Computed values

At the HSE06 level, Zn at the As position in hexagonal Mn4AlC2As in P-6m2, no. 187 (1 in 4) shows a mean density of states in a window of roughly ±0.4 eV centred on EF of 0.315 states/eV per atom, a spin polarization P close to the Fermi level of 4.15 % and a largest single-site spin moment (m_max) of 3.478 μB.